DFT-r2SCAN gives HoNiSe (space group P63/mmc, No. 194) a calculated density of 9.45 g cm⁻³, an energy relative to the most stable decomposition products of 294 meV atom⁻¹ and an electronic density of states at the Fermi level N(EF) of 0.44 per eV per atom. DFT-r2SCAN predicts that La4IrPt3 (space group Pmm2, No. 25) has a net magnetic moment μ of 0.00 μB/atom. r2SCAN+U predicts that Tl3NiF5 (space group Pmm2, No. 25) has a calculated density of 8.16 g cm⁻³ and an energy relative to the most stable decomposition products of 13 meV atom⁻¹. DFT-r2SCAN predicts that Ca3Al2Ge2 (space group Immm, No. 71) has a net magnetic moment μ of 0.00 μB/atom. r2SCAN+rVV10 predicts that LiMo2O4 (space group P-1, No. 2) has a mean atomic volume of 10.6 Å3/atom. DFT-HSE06 gives La2InSe4Br (space group C2/m, No. 12) a calculated bandgap of 1.16 eV. DFT-HSE06 predicts that LiBaSb (space group F-43m, No. 216) has a calculated bandgap of 2.10 eV. DFT-PBEsol gives KTl2GaF6 (space group R-3, No. 148) a formation energy from the elements of -2.36 eV atom⁻¹. DFT-r2SCAN predicts that La2GeAs (space group I41/amd, No. 141) has a bulk modulus B of 63 GPa. r2SCAN+rVV10 predicts that HfF4 (space group I4/mmm, No. 139) has a shear modulus G of 46 GPa and a modulus of elasticity in tension of 114 GPa. DFT-PBE gives NaH2F3 (space group Cmcm, No. 63) a shear modulus G of 6.8 GPa and a modulus of elasticity in tension of 18 GPa. G0W0 from r2SCAN, before the exciton predicts that Ga5Al(BO3)6 (space group P-3, No. 147) has a one-shot GW bandgap before subtracting the exciton binding energy of 7.48 eV.